trigonal GeSiCSn(11-20) (space group P3m1), slab thickness = 3.7 Å by PBE => conduction band minimum below the vacuum level 4.0 eV
litharge (lead(II) oxide), two-dimensional (2D) nanosheet, N = 2 layers by r²SCAN+rVV10 => conduction band minimum below the vacuum level 2.2 eV
orthorhombic In3AsSb2(010) (space group Imm2), slab thickness = 20.7 Å by PBE+D3 => conduction band minimum below the vacuum level 4.4 eV
trigonal SrSnMoO6(11-20) (space group P312), slab thickness = 10.7 Å by PBEsol => conduction band minimum below the vacuum level 5.4 eV